{"compound": "non-crystalline In-Zn oxide of metal composition In:Zn = 1:2", "system": "O atom (neighbours Zn at 1.98 Å (which has 4 O), In at 2.18 Å (5 O), In at 2.23 Å (6 O), Zn at 2.24 Å (3 O); 3.2 Å from the defect) at an O vacancy (charge 0; the missing O was bonded to 3 Zn; nearest metals Zn at 1.5 Å, Zn at 1.7 Å, Zn at 1.7 Å, Zn at 2.9 Å and Zn at 3.2 Å)", "method": "r2SCAN with a full core hole", "remark": "such values missed their lab check; a learned potential made the glass", "O K-edge absorption onset shift relative to the same atom without the defect [eV]": -0.33, "shift in the center of gravity of the O K-edge absorption relative to the same atom without the defect [eV]": -0.08}
{"compound": "amorphous InGaZnO4 of low density (4.75 g/cm³)", "system": "O atom (of those within 4 Å) whose 1s level changes most at an O vacancy (charge +2)", "method": "r2SCAN with half a core hole", "remark": "such values missed their lab check; a learned potential made the glass; some sites aren't minima in HSE06; some sites include a lasting rearrangement of the glass", "mean shift of the O K-edge absorption onset relative to the same atom in the defect-free structure (36 sites) [eV]": -0.15, "shift of the O K-edge absorption threshold with respect to the same atom in the absence of the defect, minimum across 36 sites [eV]": -1.02, "shift in the O K-edge onset energy relative to the same atom in the defect-free structure, highest value among 36 sites [eV]": 0.82, "variability (1 SD) of the O K-edge absorption threshold shift across 36 sites [eV]": 0.49, "mean shift of the O K-edge absorption onset for the 3 sites coordinated by 2 Ga and 1 Zn, relative to the same atom in the defect-free structure [eV]": 0.24, "mean shift of the O K-edge absorption onset for the 5 sites coordinated by 2 In and 1 Ga, relative to the same atom in the defect-free structure [eV]": -0.43}
{"compound": "amorphous In-Ga-Zn oxide (In:Ga:Zn = 3:1:1)", "system": "O atom (of a hydroxyl; neighbours In at 2.10 Å (which has 6 O), In at 2.11 Å (5 O), In at 2.25 Å (6 O); H at 0.991 Å; 0.99 Å from the defect) at interstitial H (charge +1; as a hydroxyl; nearest metals In at 2.3 Å, In at 2.6 Å, In at 2.7 Å, In at 2.9 Å and In at 3.3 Å)", "method": "r2SCAN with half a core hole", "remark": "such values missed their lab check; a learned potential made the glass; includes a lasting rearrangement of the glass", "O K-edge absorption onset shift relative to the same atom without the defect [eV]": 2.41, "shift in the center of gravity of the O K-edge absorption relative to the same atom without the defect [eV]": 1.59}